## Cu (Fm-3m), Co-Ti pair (Co on Cu's site and Ti on Cu's site), 108-site supercell, 4.39 Å apart, on lattice sites 4.37 Å apart, sharing 2 host neighbours
r2SCAN results
shortest Ti-Cu distance: 2.57 Å
displacement of Ti off the lattice site: 0.00 Å